r2SCAN gives AgZnScF6 [P-31c] an isochoric specific heat at 298 K of 0.586 J/(g K).